Calculated properties

PBEsol predicts that nitrogen incorporated on the oxygen sublattice (N_O) (site 3 of 3) in BeV₂O₆ (C2, monoclinic) (x_N = 8.33%) has a calculated gap between the highest occupied and lowest unoccupied levels of 0.694 eV.

PBEsol gives La4Al3Ga (C2/m) a bulk modulus B of 57 GPa.

MACE-MPA-0 (machine-learned potential) gives a neutral copper vacancy (VCu) in La₂Cu₃Al (P6₃/mmc, hexagonal) (36 atoms per supercell, pure elements as reference) an E_form of 1.0 eV.

LDA predicts that the (110) surface plane of Ca₃Pd₂Ag (P4/mmm, tetragonal) (5.0 Å thick layer) (remark: doubtful: it includes the strain energy of another functional's geometry) has a surface energy of 0.8 J/m2.

r2SCAN predicts that Cs3PtO4 (I4/mmm) has a formation energy per atom of -1.1 eV per atom.

SCAN+rVV10 gives Te substituting for Si in SiO2 (P6322) (1 in 12) a calculated largest Eg near the Fermi energy of 4.040 eV and a calculated gap between the highest occupied and lowest unoccupied levels of 4.040 eV. Experiment gives undoped SiO2 (phase not stated) a band gap of 9.0 eV (300 K).

HSE06 predicts that a neutral Te vacancy (site 1 of 4) in CdZn3Te4 (R3m) (32-atom cell, from the pure elements) (remark: doubtful: it includes the strain energy of another functional's geometry) has an E_form of 3.1 eV.

PBEsol gives ScFeRuCP (Cmc2₁, orthorhombic) a DOS within ~0.4 eV of EF of 0.493 states/eV per atom and a ΔH_mix relative to ScFe₂CP (Cmcm) and ScRu₂CP (Cmcm) of 13.86 meV per atom.

r2SCAN predicts that a neutral sulfur antisite on the selenium site (SSe) in Pb₃SnS₃Se (R3m, rhombohedral) (simulation box of 32 atoms) (remark: doubtful: the cells may differ in a second way, such as a distortion that only some of them made, so their differences needn't come from the stated change) has a maximum host-atom displacement of 0.169 Å.

PBEsol predicts that CaYO₄ (Cm, monoclinic) (remark: without LO-TO splitting) has a highest phonon wavenumber at q = 0 (without LO–TO splitting) of 1052 1/cm.

BEEF-vdW gives the (010) surface plane of LaYIrGa (Amm2, orthorhombic) (6.2 Å thick layer) a DOS within ~0.2 eV of EF of 0.935 states/eV per atom.

LDA gives the (100) surface plane of Sc₄Bi₂O (I4/mmm, tetragonal) (8.6 Å thick layer) a DOS within ~0.2 eV of EF of 1.132 states/eV per atom.